Compound; System; Method; Remark; Bond-averaged F-Ta ICOHP for added F atoms with Ta coordination number 1 [eV]; Mean F-Ta bond order (ICOBI) for added F bonded to 1 Ta
OH-terminated amorphous Ta2O5 (restructured, HF uptake of 4.7 molecules nm⁻²); 1.27 nm² surface cell; r2SCAN+rVV10; "a rebuilt layer, which a real surface needn't reach; from a provisional projection; one patch of a glass that a learned potential made"; -5.98; 0.67
F/c-TaN(100) (cubic phase) with 5.2 F atoms nm⁻² adsorbed on the originally clean surface; 0.77 nm² surface cell; r2SCAN+rVV10; "from a provisional projection; r2SCAN+rVV10's magnetism here may be an artefact; the starting surface has a lower form"; -6.81; 0.76